Calculated properties

According to GGA-PBEsol, TaMnPt2 [P4/mmm] has a density of states within about 0.4 eV of the Fermi energy of 0.464 states/eV per atom, a spin polarization P close to the Fermi level of -41.98 % and a largest on-site spin moment of 2.389 Bohr magnetons.
According to r²SCAN, tetragonal Sc₂RuIn (1 1 0) [P4/mmm] (9.2 Å film) has an E_surf of 1.59 J m⁻².